DFT results

BeNF₇ (Cmc2₁, #36) by optB86b-vdW => net moment 0.00 μB/atom